DFT results

DFT (PBEsol) gives Cd3S2Se [Imm2] a ΔHf of -0.6 eV per atom.

rev-vdW-DF2 gives Cl substituting for Se (next to 3 Nb) in NbMoSe4 [P-6m2] (25% Cl substitution) (remark: doubtful: the average over energy may be far from the value at the Fermi level itself, and can even change the other way) a density of states within about 0.4 eV of the Fermi energy of 0.030 states/eV per atom.

DFT (r2SCAN) gives neutral Ru on the W site in Ru6MoW [Amm2] (32-atom supercell at -4.5% equibiaxial strain parallel to (11-20), pure elements as reservoirs) a formation enthalpy of -0.1 eV.

PET-MAD-S 1.6 (machine-learned potential) predicts that GaPdLi2 [F-43m] has a ΔHf of -0.5 eV per atom.